{"compound": "GaAuAg14", "space_group": "No. 38", "method": "DFT-r2SCAN", "mean Bader basin volume (Ag) [Å³]": 17.1, "mean Bader basin volume (Au) [Å³]": 20.2, "mean Bader basin volume (Ga) [Å³]": 15.3}